First-principles data

According to r2SCAN+U, Ag2CuCdCl6 (space group P1) has an electrons per atom (filled shells, Ag 4d) of 9.9, a band centre from the valence band top (filled shells, Ag 4d) of -1.58 eV, an electrons per atom (filled shells, Cu 3d) of 9.4, a band centre from the valence band top (filled shells, Cu 3d) of -3.81 eV, an electrons per atom (filled shells, Cd 4d) of 10 and a band centre from the valence band top (filled shells, Cd 4d) of -7.65 eV. At the r2SCAN level, Rh2GeAs (space group P21/m) shows an electrons per atom (filled shells, Rh 4d) of 8.3, a band centre from the Fermi level (filled shells, Rh 4d) of -3.06 eV, an electrons per atom (filled shells, Ge 4s) of 1.4, a band centre from the Fermi level (filled shells, Ge 4s) of -9.26 eV, an electrons per atom (filled shells, Ge 4p) of 2.6 and a band centre from the Fermi level (filled shells, Ge 4p) of -3.91 eV. According to r2SCAN, V<sub>5</sub>Mn<sub>3</sub> (space group P4/mmm) has an electrons per atom (filled shells, V 3d) of 4.0, a band centre from the Fermi level (filled shells, V 3d) of -1.78 eV, an electrons per atom (filled shells, Mn 3d) of 5.9 and a band centre from the Fermi level (filled shells, Mn 3d) of -2.20 eV. According to r2SCAN, La<sub>2</sub>FeIr<sub>3</sub>P<sub>4</sub> (space group P-4m2) has an electrons per atom (filled shells, Ir 5d) of 8.0, a band centre from the Fermi level (filled shells, Ir 5d) of -3.48 eV, an electrons per atom (filled shells, P 3p) of 3.5 and a band centre from the Fermi level (filled shells, P 3p) of -4.79 eV. According to r2SCAN, Pb<sub>2</sub>MgO<sub>5</sub> (space group Cmcm) has an electrons per atom (filled shells, Pb 6s) of 0.9, a band centre from the valence band top (filled shells, Pb 6s) of -6.65 eV, an electrons per atom (filled shells, Pb 6p) of 0.9, a band centre from the valence band top (filled shells, Pb 6p) of -2.99 eV, an electrons per atom (filled shells, O 2p) of 5.0 and a band centre from the valence band top (filled shells, O 2p) of -1.75 eV. At the r2SCAN level, HgZnGeS<sub>4</sub> (space group I-4) shows an electrons per atom (filled shells, Hg 5d) of 9.9, a band centre from the valence band top (filled shells, Hg 5d) of -6.34 eV, an electrons per atom (filled shells, Zn 3d) of 10, a band centre from the valence band top (filled shells, Zn 3d) of -6.32 eV, an electrons per atom (filled shells, Ge 4s) of 1.2 and a band centre from the valence band top (filled shells, Ge 4s) of -10.32 eV. At the r2SCAN level, GdMoO<sub>4</sub>Cl (space group C2/m) shows an electrons per atom (filled shells, Gd 5d) of 1.1, a band centre from the valence band top (filled shells, Gd 5d) of -3.03 eV, an electrons per atom (filled shells, Gd 4f) of 7.1, a band centre from the valence band top (filled shells, Gd 4f) of -2.95 eV, an electrons per atom (filled shells, Mo 4d) of 3.4 and a band centre from the valence band top (filled shells, Mo 4d) of -4.51 eV. At the r2SCAN+rVV10 level, KPrSiS4 (space group P21) shows an electrons per atom (filled shells, K 3p) of 6.0, a band centre from the valence band top (filled shells, K 3p) of -12.68 eV, an electrons per atom (filled shells, Pr 5d) of 1.7, an electrons per atom (filled shells, Si 3p) of 2.2, an electrons per atom (filled shells, S 3p) of 4.8 and a band centre from the valence band top (filled shells, S 3p) of -1.78 eV. At the r2SCAN+U level, PaPuV<sub>2</sub>O<sub>8</sub> (space group P1) shows an electrons per atom (filled shells, Pa 6d) of 1.5, a band centre from the valence band top (filled shells, Pa 6d) of -5.33 eV, an electrons per atom (filled shells, Pa 5f) of 1.4, a band centre from the valence band top (filled shells, Pa 5f) of -3.77 eV, an electrons per atom (filled shells, Pu 6d) of 1.3 and a band centre from the valence band top (filled shells, Pu 6d) of -5.10 eV. At the r2SCAN level, Ta<sub>5</sub>Se<sub>8</sub> (space group C2/m) shows an electrons per atom (filled shells, Ta 5d) of 3.9, a band centre from the Fermi level (filled shells, Ta 5d) of -3.16 eV, an electrons per atom (filled shells, Se 4p) of 4.4 and a band centre from the Fermi level (filled shells, Se 4p) of -4.05 eV. At the r2SCAN+rVV10 level, SrInAlTe<sub>4</sub> (space group P4/nbm) shows an electrons per atom (filled shells, Te 5p) of 4.6 and a band centre from the valence band top (filled shells, Te 5p) of -1.77 eV. At the r2SCAN level, Ba<sub>5</sub>PN<sub>5</sub> (space group C2/m) shows an electrons per atom (filled shells, Ba 5p) of 5.9, a band centre from the Fermi level (filled shells, Ba 5p) of -12.51 eV, an electrons per atom (filled shells, P 3p) of 1.2, a band centre from the Fermi level (filled shells, P 3p) of -4.24 eV, an electrons per atom (filled shells, N 2p) of 4.5 and a band centre from the Fermi level (filled shells, N 2p) of -1.66 eV. At the r2SCAN level, CaRhPtGa<sub>2</sub> (space group I-4m2) shows an electrons per atom (filled shells, Rh 4d) of 8.5, a band centre from the Fermi level (filled shells, Rh 4d) of -2.40 eV, an electrons per atom (filled shells, Pt 5d) of 9.0, a band centre from the Fermi level (filled shells, Pt 5d) of -3.67 eV, an electrons per atom (filled shells, Ga 4s) of 1.3 and a band centre from the Fermi level (filled shells, Ga 4s) of -6.93 eV. At the r2SCAN level, Y<sub>4</sub>MnIn (space group C2/m) shows an electrons per atom (filled shells, In 5p) of 2.7 and a band centre from the Fermi level (filled shells, In 5p) of -1.59 eV. At the r2SCAN+rVV10 level, NaB<sub>6</sub>C<sub>6</sub>N<sub>12</sub>H<sub>30</sub>I (space group R-3) shows an electrons per atom (filled shells, B 2p) of 2.3, a band centre from the valence band top (filled shells, B 2p) of -3.28 eV, an electrons per atom (filled shells, C 2p) of 2.5, a band centre from the valence band top (filled shells, C 2p) of -4.13 eV, an electrons per atom (filled shells, N 2p) of 3.9 and a band centre from the valence band top (filled shells, N 2p) of -5.15 eV. At the r2SCAN level, Nb<sub>4</sub>NiGa (space group P4/mcc) shows an electrons per atom (filled shells, Nb 4d) of 4.2, a band centre from the Fermi level (filled shells, Nb 4d) of -1.99 eV, an electrons per atom (filled shells, Ni 3d) of 8.7, a band centre from the Fermi level (filled shells, Ni 3d) of -2.82 eV, an electrons per atom (filled shells, Ga 4s) of 1.0 and a band centre from the Fermi level (filled shells, Ga 4s) of -7.17 eV.